DFT results

uncovered Cu(111) compared with a SiOCH surrogate, methylated amorphous SiO2 carrying 2.8 Si-bound CH3 and 1.4 OH per nm², initial uptake of dimethylbis(methylcyclopentadienyl)hafnium with no inhibitor, p_precursor = 10 Pa by transition-state theory on r²SCAN+rVV10 (no better than guessing on published processes) (remark: this method missed its lab check on sticking probabilities; first steps on ideal surfaces, not a film's selectivity; one patch of a glass that a learned potential made; the limits are for a further step that takes 1 s or no time; the slab may have a lower form; this approach missed its lab check on selectivity; uptake on Cu(111) may be too high) -> minimum log10 ratio of the uptake rate on Cu(111) to that on SiOCH at 150 °C -2.1, minimum log10 ratio of the uptake rate on Cu(111) to that on SiOCH at 250 °C -1.3, minimum log10 ratio of the uptake rate on Cu(111) to that on SiOCH at 350 °C -0.8, upper limit of the common logarithm of the uptake rate on Cu(111) divided by that on SiOCH, 150 °C 2.5, upper limit of the common logarithm of the uptake rate on Cu(111) divided by that on SiOCH, 250 °C 1.1, upper limit of the common logarithm of the uptake rate on Cu(111) divided by that on SiOCH, 350 °C 1.0